r²SCAN+rVV10 run on hydroxylated (001) surface of anatase TiO2 with 4.7 terminal OH groups per nm², F atom (bonded to B; one of 3 alike) of intact adsorbed BF3, adsorbed at a surface density of 0.78 × 10¹⁴ per cm² (remark: the real surface's full reconstruction is left out) finished: fluorine–boron bond length = 1.38 Å, perpendicular height above the outermost heavy atom of the adsorbate-free substrate = 2.0 Å